First-principles data

- alpha-cristobalite GeO₂: r2SCAN meta-GGA CBM effective mass 0.44 m_0
- CCl₂F₃I (No. 64), uniaxial strain ∥ [001]: -2.4%: rev-vdW-DF2 (remark: doubtful) CBM effective mass 4.07 m_0
- C₄H₁₂CuN₂O₄ (No. 14): mTASK (remark: doubtful: the result may have an error that comes from the set-up or the analysis) CBM effective mass 7.26 m_0
- PbGeIn₂F₁₀ (No. 5): MGGAC CBM effective mass 0.62 m_0
- C8H12P4 (P-1): r2SCAN+rVV10 (remark: doubtful) CBM effective mass 1.92 m_0
- InGaSSe, sheet, +1.5% biaxial strain in its plane: GLLB-SC CBM effective mass 0.39 m_0
- As₂S₂Se (No. 166), constrained to the Sc₂S₂Se lattice: HLE17 CBM effective mass 0.20 m_0
- wolframite-type MgWO₄ (No. 13): r2SCAN+rVV10 CBM effective mass 2.30 m_0
- Ba2Bi2O7 (C2/m), -3.6% biaxial strain in the (010) plane: DFT (PBEsol) CBM effective mass 0.57 m_0
- MnNiCl6 (P-31m): vdW-DF-cx (remark: doubtful) CBM effective mass 2.54 m_0
- CaLi₂SiTe₄ (No. 121): HSE06 hybrid DFT CBM effective mass 0.30 m_0
- Cu₄SiGeS₆ (No. 1): AM05 CBM effective mass 0.18 m_0
- Sc4TeSe5 (C2), +3.6% uniaxial strain along [100], other dimensions held: HSE06 hybrid DFT CBM effective mass 1.11 m_0
- wurtzite ZnO, +2.25% [112̄0]/[11̄00] shear strain: HSE06 hybrid DFT CBM effective mass 0.24 m_0; vs measured: unstrained ZnO (P63mc): electron mass = 0.28 m_e (density-of-states)
- Cs3KRb2O6 (Imm2), +2.4% biaxial strain in the (001) plane: r2SCAN+D4 CBM effective mass 0.66 m_0
- In₃Al₃P₄As₂ (No. 156), biaxially strained by +3% in the (0001) plane, cell otherwise fixed: HSE06 hybrid DFT CBM effective mass 0.11 m_0
- Sn₂Ge₂SeTe₃ (No. 6): DFT-LDA (remark: doubtful) CBM effective mass 0.18 m_0
- Ca₂SiS₄ (No. 11): GLLB-SC CBM effective mass 0.69 m_0
- Zn₂SnPbW₂O₁₂ (No. 147): DFT (PBEsol) CBM effective mass 0.97 m_0
- C₅H₃Cl₂HgI₂P (No. 15): r2SCAN+D3(BJ)+SOC CBM effective mass 1.23 m_0
- Zn₂WMoN₄ (No. 187): DFT (PBEsol) (remark: doubtful: the gap is so narrow that the bands may be inverted) CBM effective mass 0.48 m_0
- TiPtO₄ (No. 12): rev-vdW-DF2 (remark: doubtful) CBM effective mass 2.33 m_0
- C₄H₆Se₂ (No. 43): HSE06+D3(BJ) CBM effective mass 1.02 m_0
- Sn5Ge3O8 (P4mm), +0.75% biaxial strain in the (001) plane: r2SCAN meta-GGA CBM effective mass 0.26 m_0